First-principles data

Formula & Case & Functional & Remark & Result \\
\hline
surface reaction between N(CH3)2* and H2O* giving HN(CH3)2* and OH* on molybdenum (110) & - & harmonic transition-state theory on rev-vdW-DF2 & this method missed its lab check on barriers & log10 of the forward rate constant in s⁻¹ (200 °C, per site at unit coverages) 7.6; log10 of the forward rate constant in s⁻¹ (300 °C, per site at unit coverages) 8.4; log10 of the forward rate constant in s⁻¹ (400 °C, per site at unit coverages) 8.9; log10 of the backward rate constant in s⁻¹ (300 °C, per site at unit coverages) 3.9 \\
SiHOH* → OH* + SiH* on Ru(10-11) & - & harmonic transition-state theory on RPBE//rev-vdW-DF2 & - & log10 of the forward rate constant in s⁻¹ (200 °C) 2.3; log10 of the forward rate constant in s⁻¹ (300 °C) 4.0; log10 of the forward rate constant in s⁻¹ (400 °C) 5.2; log10 of the backward rate constant in s⁻¹ (300 °C, per site at unit coverages) 6.2 \\
the reaction AlH2(CH3)* → AlH2* + CH3* on Al-terminated θ-CuAl2(001) & - & harmonic transition-state theory on RPBE//rev-vdW-DF2 & - & log10 of the forward rate constant in s⁻¹ (200 °C) 4.7; log10 of the forward rate constant in s⁻¹ (300 °C) 6.0; log10 of the forward rate constant in s⁻¹ (400 °C) 6.8; log10 of the backward rate constant in s⁻¹ (300 °C, per site at unit coverages) 8.1; log10 of the reaction probability per collision from the gas (300 °C) 0.0 \\
elementary step *Al(acac)I → *Al(acac) + *I on the Al/Ni termination of NiAl(110) & acac: acetylacetonate & harmonic transition-state theory on r2SCAN+rVV10//rev-vdW-DF2 & the same calculation in rev-vdW-DF2 missed its lab check on barriers; the saddle has no imaginary mode on a rigid slab; an earlier saddle may be higher & log10 of the forward rate constant in s⁻¹ (200 °C) 10.8; log10 of the forward rate constant in s⁻¹ (300 °C) 11.1; log10 of the forward rate constant in s⁻¹ (400 °C) 11.3; log10 of the backward rate constant in s⁻¹ (300 °C, per site at unit coverages) 10.2 \\
surface reaction ZnCl2_ads → ZnCl_ads + Cl_ads on single-crystal Rh(111) & - & harmonic transition-state theory on r2SCAN+rVV10//rev-vdW-DF2 & the same calculation in rev-vdW-DF2 missed its lab check on barriers; the slab's lower magnetic state isn't used & log10 of the forward rate constant in s⁻¹ (200 °C) 10.7; log10 of the forward rate constant in s⁻¹ (300 °C) 11.0; log10 of the forward rate constant in s⁻¹ (400 °C) 11.2; log10 of the backward rate constant in s⁻¹ (300 °C, per site at unit coverages) 8.2; log10 of the reaction probability per collision from the gas (300 °C) 0.0 \\
reaction Ir(EtCp)(cod)* + O* → Ir(EtCp)* + cyclo[CH(O)CH2CH2CHCHCH2CH2CH]* on Ir(111) & cod: 1,5-cyclooctadiene & harmonic transition-state theory on RPBE//rev-vdW-DF2 & the path may rise further; only an estimate, as no saddle converged & log10 of the forward rate constant in s⁻¹ (200 °C, per site at unit coverages) 3.5; log10 of the forward rate constant in s⁻¹ (300 °C, per site at unit coverages) 4.9; log10 of the forward rate constant in s⁻¹ (400 °C, per site at unit coverages) 5.9; log10 of the backward rate constant in s⁻¹ (300 °C, per site at unit coverages) -1.1 \\
the reaction Ni(acac)* → Ni(CH3C(O)CHC(CH2)O)* + H* on Si-terminated NiSi2(111) & acac: acetylacetonate & harmonic transition-state theory on optB88-vdW//rev-vdW-DF2 & the same calculation in rev-vdW-DF2 missed its lab check on barriers; the barrier may be far too high, as the path may not begin at the reactant's lowest pose & log10 of the forward rate constant in s⁻¹ (200 °C) 0.4; log10 of the forward rate constant in s⁻¹ (300 °C) 2.6; log10 of the forward rate constant in s⁻¹ (400 °C) 4.2; log10 of the backward rate constant in s⁻¹ (300 °C, per site at unit coverages) 1.5 \\
the reaction CH2C* → CHC* + H* on Al-terminated Al3Ti(110) & - & harmonic transition-state theory on rev-vdW-DF2 & this method missed its lab check on barriers & log10 of the forward rate constant in s⁻¹ (200 °C) 1.7; log10 of the forward rate constant in s⁻¹ (300 °C) 3.7; log10 of the forward rate constant in s⁻¹ (400 °C) 5.1; log10 of the backward rate constant in s⁻¹ (300 °C, per site at unit coverages) 7.1 \\
CNH* → NH* + C* on Al-terminated γ-TiAl(110) & - & harmonic transition-state theory on RPBE//rev-vdW-DF2 & - & log10 of the forward rate constant in s⁻¹ (200 °C) 5.4; log10 of the forward rate constant in s⁻¹ (300 °C) 6.7; log10 of the forward rate constant in s⁻¹ (400 °C) 7.6; log10 of the backward rate constant in s⁻¹ (300 °C, per site at unit coverages) -0.9 \\
*Mo(HCl)NCl → *MoNCl + *HCl on β-Mo2N(001) (Mo/N-terminated) & - & harmonic transition-state theory on optB88-vdW//rev-vdW-DF2 & the same calculation in rev-vdW-DF2 missed its lab check on barriers & log10 of the forward rate constant in s⁻¹ (200 °C) 8.8; log10 of the forward rate constant in s⁻¹ (300 °C) 9.4; log10 of the forward rate constant in s⁻¹ (400 °C) 9.8; log10 of the backward rate constant in s⁻¹ (300 °C, per site at unit coverages) 7.6 \\
reaction SiH2* → SiH* + H* on Ru/Si-terminated CsCl-type RuSi(110) & - & harmonic transition-state theory on r2SCAN+rVV10//rev-vdW-DF2 & the same calculation in rev-vdW-DF2 missed its lab check on barriers & log10 of the forward rate constant in s⁻¹ (200 °C) 9.4; log10 of the forward rate constant in s⁻¹ (300 °C) 10.1; log10 of the forward rate constant in s⁻¹ (400 °C) 10.6; log10 of the backward rate constant in s⁻¹ (300 °C, per site at unit coverages) 10.1 \\
dissociation of adsorbed CHOH into COH* and H* on Si-terminated t-MoSi2(112) (tetragonal) & - & harmonic transition-state theory on optB88-vdW//rev-vdW-DF2 & the same calculation in rev-vdW-DF2 missed its lab check on barriers; the surface itself rearranges & log10 of the forward rate constant in s⁻¹ (200 °C) 2.5; log10 of the forward rate constant in s⁻¹ (300 °C) 4.4; log10 of the forward rate constant in s⁻¹ (400 °C) 5.7 \\